In4AlP3Sb2 (space group I-4m2) was studied in GGA-PBEsol, where its lowest zone-center optical phonon frequency (negative if imaginary) equals 40.39 cm-1.
CrCo7 (space group P4/mmm) (-3% biaxial strain in the (001) plane) was studied in GGA-PBEsol (remark: doubtful), where its ε_zz (z normal to the (001) plane) equals 3.308 %.
Within TASK, CO2 (space group P4_2/mnm, No. 136) (pressure: 1 GPa) (remark: doubtful) is found to have a directional harmonic mean hole mass ⟨1/m_h*⟩⁻¹ of 2.869 m_0.
Within SCAN+rVV10, Na2PbI4 (space group Imma, No. 74) (Imma-type order, 62% pairs of dissimilar atoms) (remark: doubtful: it includes the strain energy of another functional's geometry) is found to have a ΔE_f of -1.26 eV atom⁻¹.
Within r²SCAN, Zn2P2O7 (space group P2_1/c, No. 14) is found to have a ΔE_f of -2.23 eV atom⁻¹. When Zn2P2O7 (C2/c) is measured, the formation enthalpy is -600 kcal/mol (single crystal, 298.15 K).
Cr2NiAu (space group P4/mmm, No. 123) (+2.4% [110] uniaxial strain) was studied in r²SCAN, where its net spin moment equals 0.00 μ_B/atom.
SnO2 (space group Fd-3m) (-1.2% uniaxial strain along [110]) was studied in HSE06, where its calculated direct gap E_g,dir equals 3.706 eV, its strain energy per atom equals 1.205 meV atom⁻¹ and its uniaxial stress (+ tensile, − compressive) equals -1.961 GPa. Experimentally, SnO2 (P42/mnm) has a band gap of 3.6 eV (n-type).
NaGaCl3Br (space group Cm, No. 8) (ε = -3.6% along [010], all other strain components zero) was studied in r²SCAN (remark: doubtful), where its directional harmonic mean hole mass ⟨1/m_h*⟩⁻¹ equals 1.905 m_0.